Calculated properties

Compound; Space group; Case; Functional; Remark; Formation energy [eV/atom]
CVMo; P-3m1, No. 164; 4/4 superlattice; DFT (r2SCAN); -; -0.3
RuFeSi4; P4/mmm, No. 123; 1/1 superlattice; DFT (r2SCAN); -; -0.3
ZnRhIrTi; F-43m, No. 216; -; DFT (LDA); doubtful: it includes the strain energy of another functional's geometry; -0.8
Ta2GaC; R3m; -; DFT (r2SCAN); -; -0.6
BiSbNb2O8; Cm, No. 8; 2/2 superlattice; DFT (PBEsol); -; -2.2
Ga2Al2Co2Mn; P4mm, No. 99; 1/1 superlattice; DFT (LDA); doubtful: it includes the strain energy of another functional's geometry; -0.4
AlNiCoTa; F-43m, No. 216; 1/1 superlattice; PET-OMat-S (machine-learned potential); -; -0.4
AuCoCaSiGe; Imm2, No. 44; 1/1 superlattice; hybrid DFT (HSE06); doubtful; -0.5